Simulation summary

## hexagonal Sr2Au3Al6 (P-62m)
r²SCAN results
plasma frequency ω_p: 3.77 eV
root-mean-square Fermi velocity: 5.64 ×10⁵ m/s
ρλ: 21.2 ×10⁻¹⁶ Ω m²
minimum unscreened plasma frequency: 3.20 eV
largest principal plasma frequency: 4.71 eV
resistivity–mean free path product along the best axis: 12.7 ×10⁻¹⁶ Ω m²

## monoclinic ordered Ba2.5Sr0.5Au2 (C2/m)
r²SCAN results
shear modulus G: 9.2 GPa
elastic modulus (E): 23.8 GPa
negative ratio of transverse to axial strain: 0.30
density: 6.00 g/cc
hydrostatic bulk modulus: 19.3 GPa
universal anisotropy index A^U: 0.56